First-principles data

When HfBr4 (C2/c) is calculated with optB88-vdW//rev-vdW-DF2 (remark: not checked against measurements; has imaginary modes), the harmonic enthalpy of formation at 298 K (from solid Hf and Br2 gas at 1 bar) is -1.714 eV/atom.
We ran CCSD(T)//ωB97X-D3(BJ) on cleavage of the W(CO)–NO bond in gas-phase W(CO)(NO) (remark: not checked against measurements; a large triples correction; spin-contaminated; a ground state's spin is unsure) and found that its bond dissociation energy at 0 K is 3.56 eV.
We ran HSE06 on a Ni_Si center in 4H-SiC (4H polytype, charge 0, spin 1, on the hexagonal site of Si, about Cs symmetry, nucleus: C with 4 Si at 1.88 to 1.89 Å, 4.74 Å from the atom with the most spin, mean of 2 alike) and found that its principal ¹³C hyperfine value (smallest in size) is 3.81 MHz, its principal ¹³C hyperfine value (middle in size) is 3.86 MHz, its principal ¹³C hyperfine value (largest in size) is 7.26 MHz and its core-polarization part of the isotropic ¹³C hyperfine coupling is -0.98 MHz.
When the first transition state for cleavage of the Si–O bond in the SiO2 cluster model SiF3-OSi(OH)2F by HF2⁻ in aqueous solution (3 further explicit waters, etchant at 1 mol/L, associative path; at this point: Si-F forms and H transfer) is calculated with ωB97M-V/SMD//B3LYP-D4, the Si-O Wiberg bond order (bond to the leaving group) is 0.75, the intrinsic atomic orbital charge on the central Si is 2.10 e, the intrinsic atomic orbital charge on the leaving O is -1.02 e and the Si-F Wiberg bond order (forming bond) is 0.19.
We ran PBEsol ΔSCF on r2SCAN+rVV10 geometries on an O atom (in CO; bonded to C; accepting an H bond from N) of reacted CO (turned into CH2NO (with NH2 from the slab, on Si)) on Si(100)(2×1) with 0.5 ML NH2 and 0.5 ML H paired on each dimer, with NH2 confined to one side of the row (areal coverage of 0.85 per square nanometer) (remark: not checked against measurements; other products may be lower; less sure, as electrons probably drifted into a level that the hole pulls down) and found that its core-level O 1s binding-energy shift (relative to O bonded to C in gaseous CO) is -7.71 eV.
When a freestanding (011)-oriented monoclinic HfO2 (P21/c) thin film with a thickness of 8 cation layers (2-by-1 cell, both faces clean) is calculated with LDA on r2SCAN+rVV10 geometries (remark: not checked against measurements), the surface energy (mean of both faces) is 1.8 J/m², the energy relative to the bulk monoclinic (P21/c) phase is 533.0 meV per cation and the magnitude of the difference between its faces' vacuum levels is 0.00 eV.
When a free-standing wire, 2.11 nm across and running along [100], of Al (Fm-3m) (88 atoms per unit cell, T = 300 K, transport along the wire axis) is calculated with PBEsol on rescaled r2SCAN geometries (remark: not checked against measurements; the k-mesh may miscount a channel), the ballistic conductance (Fermi level shifted by -0.2 eV) is 51.2 G₀, the ballistic conductance (Fermi level shifted by -0.1 eV) is 53.3 G₀, the ballistic conductance (Fermi level shifted by +0.1 eV) is 46.6 G₀ and the ballistic conductance (Fermi level shifted by +0.2 eV) is 46.0 G₀.
We ran HSE06 on r2SCAN geometries on an In atom (bonded to 5 O at 2.00 to 2.24 Å) in a-In–Ga–Zn–O with cation ratio In:Ga:Zn = 1:3:2 (defect-free quenched configuration #2) (remark: such values missed their lab check, which had only other elements; a learned potential made the glass) and found that its quadrupole coupling C_Q of ¹¹⁵In is -276 MHz.
When one Ne atom in 7 at.% F-doped silica glass (SiOF) modeled as Si36F8O68 (at the bottleneck of one simulation cell, within a ring of 7 Si and 7 O, centered 2.04 Å from the nearest atom of the unperturbed glass, shortest contact Ne···O 2.49 Å) is calculated with r2SCAN+rVV10 (remark: not checked against measurements; the glass is a bond-switching model), the barrier to permeation (highest point of the easiest path through the glass, relative to the free gas) is 0.19 eV, the barrier to diffusion (highest point of the easiest path through the glass, relative to the lowest site) is 0.35 eV and the zero-point correction to the barrier to permeation is 0.02 eV.
We ran ωB97X-D3(BJ) on the transition state of the gas-phase reaction Hf(N(CH3)2)3Cp + SiH3NHSiH3 → Hf(N(SiH3)2)(N(CH3)2)3 + CpH (singlet path; second reactant: a molecular model of an imide bridge; surface modeled: silicon nitride) and found that its Hf-C distance (breaking bond) is 2.78 Å, its Hf-C Mayer bond order (breaking bond) is 0.64, its H-N distance (breaking bond) is 1.40 Å, its H-N Mayer bond order (breaking bond) is 0.27, its Hf-N distance (forming bond) is 2.22 Å and its Hf-N Mayer bond order (forming bond) is 0.57.
We ran ωB97X-D3(BJ) on gaseous GaMeCl2 (name: dichloro(methyl)gallium) and found that its zero-point energy is 1.055 eV, its lowest harmonic wavenumber is 27 cm-1 and its highest harmonic wavenumber is 3181 cm-1.
When gaseous SiMe3(NHtBu)⁺ (doublet, cation of: (tert-butylamino)trimethylsilane) is calculated with ωB97X-D3(BJ), the Hirshfeld charge on the Si atom is 0.47 e, the least positive Hirshfeld charge on one methyl ligand is -0.01 e, the most positive Hirshfeld charge on one methyl ligand is 0.00 e, the Hirshfeld charge on the tert-butylamido ligand is 0.55 e, the Hirshfeld spin population on the Si atom is 0.04 and the lowest Hirshfeld spin population on one methyl ligand is 0.00.